Simulation summary

Crystal; Symmetry; System; Functional; Remark; Result
TlNdTe4; P4/nbm; -; DD-RSH-CAM; 4f levels left out; bandgap calculated with the DD-RSH-CAM functional 0.51 eV
tetragonal Ag1 In2 Sb1 Te2; No. 119; -; HSE06+D3; -; magnetic moment per atom 0.00 Bohr magnetons per atom
hexagonal Ru1 Sb3 Th5; No. 193; neutral Ru-site vacancy; r²SCAN+rVV10; -; change in net magnetic moment per vacancy 0.05 Bohr magnetons
tetragonal N2 Te1 Th2; No. 139; (103) surface; r²SCAN+rVV10; -; surface energy 1.07 J/m2